First-principles data

[r2SCAN meta-GGA] orthorhombic SrSnC in Cmce: average volume per atom = 26 Å³ per atom
[HSE06 hybrid DFT] orthorhombic MgSnP2 in Pna2_1: calculated band gap = 2.2 eV
[r²SCAN+rVV10] FeGa2Te5 in Pmma: average volume per atom = 29 Å³ per atom
[r²SCAN+rVV10] monoclinic CBi in P2_1/c: magnetization M = 0.0 μ_B/atom
[r2SCAN meta-GGA] hexagonal Ru3B4 in P6_3/mmc: rigidity modulus = 188 GPa, Young's modulus E = 471 GPa
[r2SCAN meta-GGA] Ru3H in P-3m1: D_calc = 11.83 g/cm3, cohesive energy (E_coh) = 5.18 eV per atom, N(E_F) = 0.708 per eV per atom
[r2SCAN meta-GGA] tetragonal Ni2Pd3Cu3 in P4mm (remark: the magnetic order is undecided): magnetization M = 0.0 μ_B/atom
[r2SCAN meta-GGA] Li5MgMn2N3S in Pc: calculated band gap = 1.4 eV
[r2SCAN meta-GGA] tetragonal Cr3ZnN in P-4m2: maximum magnetic moment on an individual atom = 2.52 μ_B, saturation magnetisation μ_0M_s = 0.00 T, magnitude of the spin polarisation P at the Fermi energy = 0.00 %, E(lowest non-FM order) − E(FM) = -276 meV per magnetic atom
[r²SCAN+rVV10] orthorhombic MgAgBi in Pnma: magnetization M = 0.0 μ_B/atom
[r²SCAN+U] triclinic Na3SrCrW2ReO12 in P1: net magnetization per magnetic atom after relaxation of the spin directions = 0.00 μ_B
[r²SCAN+rVV10] hexagonal V2Au3P3 in P-62m (remark: the magnetic order is undecided): magnetization M = 0.0 μ_B/atom
[r²SCAN+rVV10] monoclinic NiAs2S4 in P2_1/c: magnetization M = 0.0 μ_B/atom
[r²SCAN+rVV10] Ag4Se in P4/nmm: magnetization M = 0.0 μ_B/atom
[r²SCAN+U] monoclinic BiVO3 in P2_1/c: average volume per atom = 12 Å³ per atom
[AFQMC on cohesion (with the RPA's size correction)] Zn2PN3 in Cc: atomisation energy per atom calculated with AFQMC = 4.00 eV per atom, fraction of the cohesive energy due to electron correlation = 52 %
[r²SCAN+U] monoclinic YTi2O5 in Cc: largest altermagnetic splitting between spin-up and spin-down bands = 0.10 eV, average altermagnetic spin splitting = 0.033 eV, energy of the lowest non-altermagnetic order relative to the lowest altermagnetic order = -0.1 meV per magnetic atom
[r²SCAN+rVV10] tetragonal Sn2GeAs4 in I-42m: D_calc = 5.49 g/cm3, E_compound − E_competing phases = 43 meV atom⁻¹, cohesive energy (E_coh) = 3.36 eV per atom
[r2SCAN meta-GGA] monoclinic LiSr3MoO6 in C2/c: rigidity modulus = 39 GPa, Young's modulus E = 103 GPa
[HSE06 hybrid DFT] Mn2SiTe4 in I-4: calculated band gap = 1.5 eV
[HSE06 hybrid DFT] Bi6FeNb3O18 in P1: E_f = -1.8 eV per atom
[r2SCAN meta-GGA] tetragonal Ga2B in I4/mmm: calculated band gap = 0.0 eV
[r2SCAN meta-GGA] tetragonal NaSrNbVO6 (110) surface in I4_122: surface energy σ = 1.0 J/m^2
[PBEsol+DMFT at 600 K with J = 0.7 eV and a fixed double counting] orthorhombic Fe2PdSb6 in Pnnm, j: 0.7, double counting: fixed, kelvin: 600: relative DMFT spectral weight of the magnetic ions at the poorer gap edge (taken as 0 for no gap or a gap set by a wide band) = 0.00 %